## NdSe₂Tl (R-3m)
MS0 results
remark: not the ground state; doubtful: the cell isn't fully relaxed
net magnetization: 0.75 Bohr magnetons per atom

## Al₃CuFe₂, (110)-cut slab, ~8 Å thick, outermost Cu replaced by Au
HSE06 results
net magnetization: 0.80 Bohr magnetons per atom

## Fe₃W(111) surface (Pm-3m), 6.2 Å slab
LDA (VWN) results
net magnetization: 0.63 Bohr magnetons per atom

## Co₂CsS₂(101) surface (I4/mmm), 3.6 Å slab
r2SCAN results
net magnetization: 0.60 Bohr magnetons per atom

## F₆FrOs(11-20) surface (R-3), 8.1 Å slab
r2SCAN results
net magnetization: 0.38 Bohr magnetons per atom

## Cu₂Ge₃O₈(110) surface (C2/m), 9.7 Å slab
HLE16 results
remark: not the ground state
net magnetization: 0.15 Bohr magnetons per atom

## D03 Mg₃Pr
r2SCAN results
net magnetization: 0.62 Bohr magnetons per atom

## F₂TlV(11-20) surface (R-3m), 4.9 Å slab
HSEsol results
net magnetization: 0.70 Bohr magnetons per atom

## Ta₂Te₄Ti(110) surface (C2/m), 10.4 Å slab
r2SCAN results
net magnetization: 0.19 Bohr magnetons per atom

## CuO₈P₂Zn₂ (P-1)
vdW-DF-C09 results
net magnetization: 0.08 Bohr magnetons per atom

## MnCo5Ga4 (P4/mmm), (101) surface, 11.1 Å film
r2SCAN results
remark: doubtful
net magnetization: 0.69 Bohr magnetons per atom

## HfZrRuCo (F-43m), (110) surface, 4.5 Å film
r2SCAN results
net magnetization: 0.06 Bohr magnetons per atom

## PbRuTeO6 (P312), (11-20) surface, 10.5 Å film
HSE03 results
net magnetization: 0.11 Bohr magnetons per atom

## CrNbP (P-62m)
r2SCAN results
net magnetization: 0.00 Bohr magnetons per atom

## FeGaMnV(110) surface (F-43m), 6.0 Å slab
BEEF-vdW results
remark: doubtful
net magnetization: 0.89 Bohr magnetons per atom

## La₂LiO₆Re(010) surface (P2₁/c), 11.3 Å slab
r2SCAN results
net magnetization: 0.20 Bohr magnetons per atom